Simulation summary

ωB97X-D3(BJ) run on gas-phase reaction between MoF6 and SiH3 yielding MoF5 and SiH3F by abstraction finished: Mo Hirshfeld charge (first product) = 1.08 e, length of the newly formed Si–F bond in the second product = 1.61 Å, Mayer bond order of the second product's new silicon–fluorine bond = 1.06, net charge on Si in the second product from Hirshfeld population analysis = 0.43 e
ωB97X-D3(BJ) run on the gas-phase abstraction MoBr4 + CH3 → MoBr3 + CH3Br finished: Mo Hirshfeld charge (first product) = 0.47 e, length of the newly formed C–Br bond in the second product = 1.93 Å, Mayer bond order of the second product's new carbon–bromine bond = 1.00, net charge on C in the second product from Hirshfeld population analysis = -0.10 e
ωB97X-D3(BJ) run on gas-phase reaction between MoCl5 and SiH3 yielding MoCl4 and SiH3Cl by abstraction finished: Mo Hirshfeld charge (first product) = 0.61 e, length of the newly formed Si–Cl bond in the second product = 2.05 Å, Mayer bond order of the second product's new silicon–chlorine bond = 1.13, net charge on Si in the second product from Hirshfeld population analysis = 0.34 e